| Crystal | Symmetry | Theory | Result |
|---|---|---|---|
| CsMgNpTe3 | Cmcm, #63 | r2SCAN+rVV10 | Np spin moment magnitude (with SOC) 3.72 μ_B; net spin moment μS from a spin-orbit calculation 3.88 μB per formula unit |
| FeNiIr2 | I4/mmm, #139 | r2SCAN | Fe spin moment magnitude (with SOC) 3.08 μ_B; Ni spin moment magnitude (with SOC) 0.80 μ_B |
| KNaGdTaO5 | P4/nmm, #129 | r2SCAN | Gd spin moment magnitude (with SOC) 6.87 μ_B; net spin moment μS from a spin-orbit calculation 6.97 μB per formula unit |
| Na2ReF6 | P42/mnm, #136 | r2SCAN | Re spin moment magnitude (with SOC) 1.46 μ_B; net spin moment μS from a spin-orbit calculation 2.95 μB per formula unit |
| K2PaUTe4 | P2/m, #10 | r2SCAN+rVV10 | Pa spin moment magnitude (with SOC) 1.34 μ_B; U spin moment magnitude (with SOC) 2.64 μ_B |
| Sr2Ti2SbAsOF2 | I4mm, #107 | r2SCAN | Ti spin moment magnitude (with SOC) 0.47 μ_B |
| NaNpBr5 | C2/c | r2SCAN+rVV10 | Np spin moment magnitude (with SOC) 2.81 μ_B |
| Hf6CoCu | I4/mmm | r2SCAN | Co spin moment magnitude (with SOC) 1.50 μ_B |
| Sr2NiPt4Si3 | P-4m2, #115 | r2SCAN | Ni spin moment magnitude (with SOC) 0.56 μ_B |
| K4TlPu3Se8 | R-3m, #166 | r2SCAN+rVV10 | Pu spin moment magnitude (with SOC) 4.43 μ_B; net spin moment μS from a spin-orbit calculation 13.92 μB per formula unit |
| Tl2Cu3CrF12 | C2/m, #12 | r2SCAN+U | Cu spin moment magnitude (with SOC) 0.80 μ_B; Cr spin moment magnitude (with SOC) 1.64 μ_B; net spin moment μS from a spin-orbit calculation 1.00 μB per formula unit |
| KTl2MoF6 | Fm-3m, #225 | r2SCAN+U | Mo spin moment magnitude (with SOC) 1.73 μ_B; net spin moment μS from a spin-orbit calculation 3.00 μB per formula unit |
| TiFe2Pt3 | Pmmm | r2SCAN | Ti spin moment magnitude (with SOC) 0.53 μ_B; Fe spin moment magnitude (with SOC) 3.20 μ_B; net spin moment μS from a spin-orbit calculation 6.23 μB per formula unit |
| Ag2MnV2Te6 | C2/m, #12 | r2SCAN+rVV10 | Mn spin moment magnitude (with SOC) 3.87 μ_B; V spin moment magnitude (with SOC) 2.11 μ_B; Te spin moment magnitude (with SOC) 0.15 μ_B; net spin moment μS from a spin-orbit calculation 7.51 μB per formula unit |
| NbCr2Pt8 | Immm, #71 | r2SCAN | Cr spin moment magnitude (with SOC) 2.98 μ_B |
| Ca2HfRuO6 | P21/c, #14 | r2SCAN | Ru spin moment magnitude (with SOC) 1.15 μ_B; net spin moment μS from a spin-orbit calculation 1.99 μB per formula unit |